compound	symmetry	system	functional	remark	result
Ca3InN3(0001) slab	P6_3/m	t_film = 5.0 Å	HISS+SOC	-	ionization energy 4.7 eV
Au5CaGaGe	Imm2	-	PBEsol	-	theoretical band gap 0.0 eV
Al2GaInP4(100) slab	I-42m	t_film = 11.1 Å	HSE06	-	theoretical band gap 1.8 eV
AuMgSr2(110) slab	P4/mmm	t_film = 16.1 Å	PET-OMat-S (machine-learned potential)	-	surface energy 0.4 J/m²
CuPtSn2Zn3	P6_3/mmc	substitutional bismuth impurity at the tin site (BiSn), 1/12 substitution	r2SCAN	-	density of states within about 0.4 eV of the Fermi level 0.257 states/eV per atom
Cd3SeTe4Zn2	F222	substitutional bromine impurity at the tellurium site (BrTe) (next to 2 Cd and 2 Zn), 1/12 substitution	PET-OMat-S+D3(BJ) (machine-learned potential)	-	substitution energy -0.1 eV
In4GaAlSb6	C2	Tl substituting for In (site 1 of 4), 1 in 12	PBEsol	-	density of states within about 0.4 eV of the Fermi level 0.399 states/eV per atom
AlFeMn(100) slab	I4mm	t_film = 9.3 Å	PBEsol	doubtful	density of states within about 0.2 eV of the Fermi level 0.976 states/eV per atom; spin polarisation near the Fermi level 3.38 %; largest spin moment on one atom 3.098 μB
Mo3Ni	Pm-3n	neutral vacant molybdenum site (VMo), supercell of 32 atoms, under molybdenum-rich conditions	MACE-MPA-0 (machine-learned potential)	-	formation energy 2.5 eV
half-Heusler RuSbZr(110) slab	-	t_film = 6.6 Å	HISS	doubtful: it includes the strain energy of another functional's geometry	surface energy 1.5 J/m²
AsAuLa	P3m1	neutral vacant lanthanum site (VLa), 27-atom supercell	r2SCAN	-	mean outward shift of the defect site's first shell of neighbours 0.054 Å; largest shift of a host atom 0.175 Å
O2PbZn	P4mm	atomically thin sheet, 1 monolayer	HSE06@PBE	-	theoretical smallest direct gap 2.686 eV